DFT results

* *SiH₃SiHSiH₃ → *SiH₃SiH + *SiH₃ on the Si-terminated (110) facet of Mo₅Si₃: harmonic transition-state theory on r²SCAN+rVV10//rev-vdW-DF2 (remark: the same calculation in rev-vdW-DF2 missed its lab check on barriers) decadic logarithm of the forward rate coefficient in s⁻¹ at 200 °C 8.3, decadic logarithm of the forward rate coefficient in s⁻¹ at 300 °C 9.1, decadic logarithm of the forward rate coefficient in s⁻¹ at 400 °C 9.6, log10(k_rev/s⁻¹) at 300 °C, per site at unit coverages 0.2
* amorphous phase of In-Ga-Zn-O with 4:1:1 cation stoichiometry, O atom (bonded to 1 In and 2 Ga at 1.83 to 2.12 Å), defect-free quenched configuration #5: r²SCAN with semicore states (remark: such values missed their lab check; a learned potential made the glass) oxygen-17 quadrupolar coupling C_Q 3.89 MHz